First-principles data

Q: What does r2SCAN give for α-AgSbS2 (space group C2/c) (at 300 K)?
A: The 50% thermal conductivity accumulation frequency at 100 nm grain size is 26 1/cm and the 90% thermal conductivity accumulation frequency at 100 nm grain size is 103 1/cm.

Q: What does PBEsol on HSE06 bands with spin–orbit coupling give for electrons in 2H-WTe2 (space group P63/mmc) (remark: Along at least one direction, the mobility isn't converged)?
A: The effective DOS N_eff (T = 300 K) is 5.0 ×10¹⁹ per cm³, the calculated Seebeck coefficient S at 300 K and 1 × 10¹⁸ cm⁻³ is -480 μV/K, the modelled peak thermoelectric power factor at 300 K is 24 μW/(cm K²), the ε∞ is 13.9, the static dielectric constant ε0 is 14.7 and the phonon cutoff energy is 30 meV.

Q: What does r2SCAN give for tetragonal Na₅Gd₄Si₄O₁₆F (space group I4̄, No. 82)?
A: The dω_max/dP is 6.5 cm-1/GPa, the mode Grüneisen parameter γ of the highest optical phonon is 0.74, the smallest Gruneisen parameter of phonon modes at 50 cm-1 and above is -0.3 and the bulk modulus B is 111 GPa.

Q: What does r2SCAN+rVV10 give for Sr3Bi2Te2S4 (space group R-3m) (at 600 K)?
A: The cubic-to-harmonic force ratio in percent at classical thermal displacements is 28, the percentage contribution of four-phonon processes to the scattering of heat-carrying phonons is 17 and the wave-like tunneling share of κL in percent is 16.

Task: estimate the r2SCAN+rVV10 result for defect chalcopyrite ZnAl₂Te₄.
Answer: u_rms,∥c(Zn, 298 K) 0.125 Å, u_rms of Zn perpendicular to c at 298 K 0.122 Å, u_rms,∥c(Al, 298 K) 0.107 Å, u_rms of Al perpendicular to c at 298 K 0.111 Å, u_rms,∥c(Te, 298 K) 0.107 Å and u_rms of Te perpendicular to c at 298 K 0.108 Å

Task: estimate the r2SCAN+rVV10 result for GaAlSb2 (space group P-4m2) (at 600 K).
Answer: heat-carrier mean free path (median) 430 nm, median speed of heat-carrying phonons 2.4 km/s and median τph (heat carriers) 180 ps

Task: estimate the r2SCAN result for tetragonal Bi₄Ti₃O₁₂.
Answer: average electronic dielectric constant 6.92

Task: estimate the r2SCAN+U result for rhombohedral CaMn₂SnO₆ (space group R3, No. 146).
Answer: minimum manganese–oxygen bond distance d_min 1.90 Å, minimum tin–oxygen bond distance d_min 2.06 Å and minimum calcium–oxygen bond distance d_min 2.28 Å

Task: estimate the r2SCAN and r2SCAN+rVV10 result for orthorhombic ordered CdTe₀.₇₅Se₀.₂₅ (space group Pmm2, No. 25).
Answer: static dielectric constant ε0 10.5

Q: What does r2SCAN give for orthorhombic TlCuZrS₃ (space group Cmcm, No. 63)?
A: The rms displacement u_rms of Tl along [100] at T = 298 K is 0.146 Å, the rms displacement u_rms of Tl along [010] at T = 298 K is 0.159 Å, the u_rms,∥c(Tl, 298 K) is 0.237 Å, the rms displacement u_rms of Cu along [100] at T = 298 K is 0.121 Å, the rms displacement u_rms of Cu along [010] at T = 298 K is 0.129 Å and the u_rms,∥c(Cu, 298 K) is 0.099 Å.

Q: What does HSE06 with spin–orbit coupling give for CB electrons in orthorhombic Ga₂TaSbO₈ (space group Cmmm, No. 65)?
A: The thermoelectric power at 600 K and a carrier density of 1e+18 cm⁻³ is -603 μV/K, the thermoelectric power at 600 K and a carrier density of 1e+19 cm⁻³ is -406 μV/K, the thermoelectric power at 600 K and a carrier density of 1e+20 cm⁻³ is -222 μV/K and the thermoelectric power at 600 K and a carrier density of 1e+21 cm⁻³ is -81 μV/K.

Q: What does r2SCAN with spin–orbit coupling give for CB electrons in hexagonal BaAgAs (space group P6₃/mmc, No. 194) (remark: The undoped crystal's own electrons and holes change the coefficient by 10 μV/K or more up to 10¹⁸ per cm³ at 600 K and up to 10¹⁹ at 900 K, and the second set's often at heavier doping and lower temperature too. Those values, of which some even have their sign reversed, hang on the gap, and on giving electrons and holes the same relaxation time. r2SCAN usually makes a gap too narrow. HSE06 gives these bands a gap of 0.65 eV)?
A: The peak thermoelectric power factor per relaxation time at 300 K for a thermopower magnitude of 100 μV/K or more is 18 ×10¹⁰ W/(m K² s).

Q: What does HSE06 with spin–orbit coupling give for CB electrons in rhombohedral Cs₃(B₁₂H₁₂)Br (space group R3̄m, No. 166)?
A: The peak relaxation-time-normalized power factor at 300 K is 4.2 ×10¹⁰ W/(m K² s), the peak relaxation-time-normalized power factor at 600 K is 15 ×10¹⁰ W/(m K² s) and the peak relaxation-time-normalized power factor at 900 K is 28 ×10¹⁰ W/(m K² s).

Q: What does r2SCAN and r2SCAN+rVV10 give for orthorhombic Tl₂S₅ (space group P2₁2₁2₁, No. 19)?
A: The ε∞ is 6.73, the ε0 − ε∞ is 8.99, the optical index n is 2.59, the birefringence is 0.122, the below-gap reflectance is 0.197 and the electronic polarizability is 28.2 Å³ per formula unit.

Task: estimate the r2SCAN result for orthorhombic La₂ZrS₅ (space group Pnma, No. 62) (T = 300 K).
Answer: 50% thermal conductivity accumulation frequency at 100 nm grain size 55 1/cm and 90% thermal conductivity accumulation frequency at 100 nm grain size 146 1/cm

Task: estimate the r2SCAN result for perovskite HoScO₃.
Answer: mean vibrational wavenumber of the Ho sublattice 128 1/cm, mean vibrational wavenumber of the Sc sublattice 306 1/cm and mean vibrational wavenumber of the O sublattice 414 1/cm

Task: estimate the r2SCAN+rVV10 result for orthorhombic Ag₂SnSe₂S (space group Cmc2₁, No. 36).
Answer: vibrational free energy at 50 K 22 meV atom⁻¹, vibrational free energy at 100 K 14 meV atom⁻¹, vibrational free energy at 200 K -15 meV atom⁻¹, vibrational free energy at 298 K -56 meV atom⁻¹, vibrational free energy at 600 K -224 meV atom⁻¹ and vibrational free energy at 1000 K -506 meV atom⁻¹

Task: estimate the r2SCAN result for Ba3MgSb2O9 (space group P-3m1).
Answer: u_rms,∥c(O, 298 K) 0.084 Å and u_rms of O perpendicular to c at 298 K 0.083 Å

Task: estimate the r2SCAN+rVV10 result for tetragonal MgGaAlTe₄ (space group I4̄, No. 82) (T = 300 K).
Answer: wavenumber below which vibrational modes carry 50% of the heat current 32 1/cm and wavenumber below which vibrational modes carry 90% of the heat current 75 1/cm

Task: estimate the r2SCAN result for monoclinic CaTi₂O₅ (space group C2, No. 5) (remark: signs depend on the cell's orientation).
Answer: second-order nonlinear coefficient d22 -11.4 pm/V, second-order nonlinear coefficient d16 -1.54 pm/V, second-order nonlinear coefficient d23 -1.24 pm/V and second-order nonlinear coefficient d14 0.13 pm/V

Q: What does r2SCAN+U and HSE06 give for monoclinic Sr₂V₃O₉ (space group Cc, No. 9)?
A: The highest polar longitudinal optical phonon frequency is 978 1/cm.

Task: estimate the r2SCAN and r2SCAN+rVV10 result for monoclinic K₃BP₂ (space group C2/c, No. 15).
Answer: highest polar longitudinal optical phonon frequency 1179 1/cm

Q: What does r2SCAN give for cubic TaW₇ (space group Im3̄m, No. 229)?
A: The mean vibrational wavenumber of the Ta sublattice is 171 1/cm and the mean vibrational wavenumber of the W sublattice is 164 1/cm.

Task: estimate the r2SCAN result for tetragonal ScCoAl₅ (space group P4/mmm, No. 123) (T = 600 K) (remark: metallic, and in good metals electrons carry most of the heat; by r2SCAN, their part is 68 W/(m K) at 300 K; the lattice part leaves out scattering by electrons, so may be too high).
Answer: κ_lat (a axis) 6.4 W/mK, lattice thermal conductivity along the b axis 6.4 W/mK and lattice thermal conductivity along the c axis 5.3 W/mK

Q: What does HSE06 with spin–orbit coupling give for p-type carriers in monoclinic Na₂S₄O₆·2H₂O (space group C2, No. 5)?
A: The thermoelectric power at 300 K and a carrier density of 1e+18 cm⁻³ is 700 μV/K, the thermoelectric power at 300 K and a carrier density of 1e+19 cm⁻³ is 501 μV/K, the thermoelectric power at 300 K and a carrier density of 1e+20 cm⁻³ is 302 μV/K and the thermoelectric power at 300 K and a carrier density of 1e+21 cm⁻³ is 99 μV/K.

Task: estimate the r2SCAN+rVV10 result for orthorhombic K₂PtAs₂ (space group Cmcm, No. 63) (T = 300 K).
Answer: lattice contribution to the thermal conductivity 0.66 W/mK, isotopically pure lattice thermal conductivity 0.66 W/mK, lattice contribution to the thermal conductivity with 100 nm grains 0.52 W/mK, thermal diffusivity α (lattice only) 0.45 mm²/s, isochoric volumetric heat capacity 1.47 MJ/(m³ K) and heat-capacity-weighted anharmonic linewidth (% of frequency) 7.7

Q: What does r2SCAN+U give for tetragonal CdMn₂O₄ (space group I4₁/amd, No. 141)?
A: The maximum phonon frequency is 677 1/cm, the frequency of the uppermost LO branch as q → 0 is 669 1/cm, the mean vibrational frequency is 345 1/cm, the Debye temperature from the mean phonon frequency is 662 K, the largest frequency gap in the phonon band structure is 0 1/cm and the zero-point energy is 64.1 meV atom⁻¹.

Q: What does r2SCAN with spin–orbit coupling give for holes in Cu2HgSiSe2S2 (space group Fmm2) (remark: The undoped crystal's own electrons and holes change the coefficient by 10 μV/K or more up to 10¹⁸ per cm³ at 600 K and up to 10¹⁹ at 900 K, and the second set's often at heavier doping and lower temperature too. Those values, of which some even have their sign reversed, hang on the gap, and on giving electrons and holes the same relaxation time. r2SCAN usually makes a gap too narrow. HSE06 gives these bands a gap of 1.30 eV)?
A: The thermoelectric power at 600 K and a carrier density of 1e+18 cm⁻³ is 473 μV/K, the thermoelectric power at 600 K and a carrier density of 1e+19 cm⁻³ is 543 μV/K, the thermoelectric power at 600 K and a carrier density of 1e+20 cm⁻³ is 353 μV/K and the thermoelectric power at 600 K and a carrier density of 1e+21 cm⁻³ is 178 μV/K.

Q: What does r2SCAN give for trigonal Ba₃ZnTa₂O₉ (space group P3̄m1, No. 164) (T = 600 K)?
A: The lattice contribution to the thermal conductivity is 2.6 W/mK, the isotopically pure lattice thermal conductivity is 2.6 W/mK, the lattice contribution to the thermal conductivity with 100 nm grains is 2.4 W/mK, the thermal diffusivity α (lattice only) is 0.93 mm²/s, the isochoric volumetric heat capacity is 2.85 MJ/(m³ K) and the heat-capacity-weighted anharmonic linewidth (% of frequency) is 4.4.

Task: estimate the r2SCAN result for alpha-BP₃N₆ (T = 600 K).
Answer: cubic-to-harmonic force ratio in percent at classical thermal displacements 14, percentage contribution of four-phonon processes to the scattering of heat-carrying phonons 6 and wave-like tunneling share of κL in percent 3

Q: What does r2SCAN give for orthorhombic Ba₂MoO₅ (space group Pna2₁, No. 33) (T = 600 K)?
A: The 50% thermal conductivity accumulation frequency at 100 nm grain size is 45 1/cm and the 90% thermal conductivity accumulation frequency at 100 nm grain size is 307 1/cm.

Task: estimate the r2SCAN result for monoclinic KNaZnO₂ (space group C2/c, No. 15).
Answer: wavenumber of the most intense infrared band 334 1/cm, maximum IR mode intensity 603 km/mol, total IR intensity 1734 km/mol and highest polar longitudinal optical phonon frequency 557 1/cm